Calculated properties

r2SCAN run on Pb4SSeTe2 in Pmm2, neutral S-on-Te antisite defect (site 1 of 2), 32-atom cell finished: average outward movement of the atoms coordinating the defect site = -0.139 Å, displacement d_max of the most displaced host atom = 0.314 Å
PBE run on ordered Sc0.8Al0.2N(100) slab in C2/m, 9.1 Å film finished: ⟨d_NN⟩ = 2.048 Å, height difference between the highest and lowest nuclei in the film = 7.743 Å, shortest interatomic distance d_min = 1.885 Å
PBE run on TiTaSi4 in P2/c (remark: doubtful: it includes the strain energy of another functional's geometry) finished: heat of formation = -0.51 eV per atom
PET-OMat-S (machine-learned potential) run on NaLiSeS in P3m1 finished: heat of formation = -0.84 eV per atom
PBE run on TaZrCu(100) slab in I4mm, 8.6 Å film (remark: doubtful: it includes the strain energy of another functional's geometry) finished: surface energy γ = 1.96 J/m^2
LDA run on PbBr2 in Cmce, sheet, 4 layers finished: ionization potential = 6.87 eV
PBE run on KNaSb2O6 in R3, neutral Sb vacancy (site 1 of 2), 30-atom cell finished: average outward movement of the atoms coordinating the defect site = 0.232 Å, displacement d_max of the most displaced host atom = 0.674 Å
PBEsol run on antimony, (0001) slab, about 15 Å thick, with As for the outermost Sb finished: ⟨d_NN⟩ = 2.862 Å, geometric thickness (center to center of the outermost atoms) = 12.22 Å, distance from a substituted site to the nearest host atom in the film = 2.802 Å
revTPSS run on arsenic trisulfide, two-dimensional structure finished: m_e* = 0.87 m₀
r2SCAN run on HfNbO4 in I41/a, (001) surface, 10.4 Å film finished: vacuum work function = 3.68 eV
PBEsol run on NbAs in I41md, (110) surface, 4.9 Å film finished: vacuum work function = 4.71 eV
PBE+D3(BJ) run on ZrSeTe in P3m1, two-dimensional structure, 2 layers finished: cleaving energy = 0.52 J/m^2